First-principles data

| crystal | space group | theory | result |
|---|---|---|---|
| Ni2FeTi3(PO4)6 | R3 | r2SCAN+U | 3d-projected electron count per Ni site in the occupied bands 8.2; Ni 3d-band center vs. VBM (occupied states) -5.48 eV; 3d-projected electron count per Fe site in the occupied bands 6.1; Fe 3d-band center vs. VBM (occupied states) -3.53 eV; 3d-projected electron count per Ti site in the occupied bands 1.9; Ti 3d-band center vs. VBM (occupied states) -6.68 eV |
| C7H11MnN5O7 | P-1 | r2SCAN+rVV10 | formation energy per atom -0.68 eV per atom |